LiMnNbO4 (P4_322, #95), neutral missing manganese atom (VMn), 28-atom cell | PBE | total spin moment ms of the cell: 13 Bohr magnetons | max. atomic spin moment ms: 4.334 Bohr magnetons
Bi3TeSe2 (P3m1, #156), neutral missing bismuth atom (VBi) (site 6 of 6), 36-atom cell | HSE06 (remark: doubtful) | total spin moment ms of the cell: 0.481 Bohr magnetons | max. atomic spin moment ms: 0.060 Bohr magnetons
Na2SiO3 (Cmc21), Zn substituting for Na, 12.5% Zn | PBEsol (remark: doubtful) | total spin moment ms of the cell: 0.267 Bohr magnetons | max. atomic spin moment ms: 0.072 Bohr magnetons
FeNbO4 (Cmmm), N substituting for O (next to 1 Fe and 2 Nb), 1 in 24 | PBE (remark: doubtful) | total spin moment ms of the cell: 0.334 Bohr magnetons | max. atomic spin moment ms: 3.704 Bohr magnetons